Simulation summary

The reaction O-H* + Ru(EtCp)2 → O-Ru(EtCp)* + EtCpH (Ru(EtCp)2 = bis(ethylcyclopentadienyl)ruthenium) at a full inhibitor layer of aniline (bound by aniline + OH* → C6H6N* + H2O; 3.6 per nm²) on model of the native oxide film on cobalt, wurtzite CoO(0001) with bridging OH at a surface density of 5.7 nm⁻² (surface cell area 1.40 nm²) was studied in r²SCAN+rVV10 (remark: not checked against measurements; other bonds change too), where its reaction energy before product desorption, relative to the separated reactants equals 1.27 eV and its reaction energy from the separated reactants to the separated products equals 1.42 eV.